Calculated properties

When a vacuum-separated ZrO2 (100) slab containing 6 cation planes and constructed from the non-centrosymmetric orthorhombic structure (space group Pca2_1) (polar axis: c, adsorbate: O as peroxide, atoms added per face per cell: 2, cell area: 26 Å²) is calculated with r2SCAN+rVV10 (remark: not checked against measurements), the γ_surf (mean of both faces, relative to the crystal and free O2 at 0 K) is 2.14 J/m2, the E_form from bulk monoclinic P21/c and free molecular O2 at 0 K is 608.3 meV per cation, the energy of the parent bulk crystal relative to the bulk monoclinic (P21/c) phase is 34.8 meV per cation, the E_ads per O bound as peroxide (vs. bare film + O2, negative if favorable) is 0.302 eV, the absolute value of the vacuum-level discontinuity across the film is 0.00 eV and the ionisation energy change ΔIE from the bare film (bulk band-edge reference, two-face average) is 1.22 eV. We ran HSE06 on r2SCAN+rVV10 geometries on a vacuum-separated Hf0.5Zr0.5O2 (001) slab containing 4 cation planes and constructed from the non-centrosymmetric orthorhombic structure (space group Pca2_1) (polarization along c, alternating Hf and Zr planes, 1 F⁻ adsorbed on the positive surface and as many O replaced by F on the negative surface per 26 Å² cell) (remark: not checked against measurements) and found that its γ_surf (mean of both faces, relative to the crystal and free HF and H2O at 0 K) is 0.98 J/m2, its E_form referenced to monoclinic P21/c bulk and free molecular HF and H2O at 0 K is 472.2 meV per cation, its energy of the parent bulk crystal relative to the bulk monoclinic (P21/c) phase is 67.1 meV per cation and its vacuum level offset ΔE_vac (positive polar face minus negative polar face) is -1.02 eV. When a substrate-free HfO2 film 5 cation layers thick, cut parallel to the (101) plane of the tetragonal P42/nmc crystal (indexed with a = 3.6 Å, b = 3.6 Å, c = 5.2 Å, clean slab biaxially strained by -1.5%) is calculated with one-shot HSE06 on r2SCAN+rVV10 orbitals and geometries (remark: not checked against measurements), the γ_surf (mean of both faces, relative to the equally strained crystal) is 1.09 J/m2, the E − E_bulk(monoclinic P21/c, unstrained) is 458.8 meV per cation and the parent-crystal energy at the film's strain, referenced to the bulk monoclinic P21/c phase at zero strain is 163.1 meV per cation.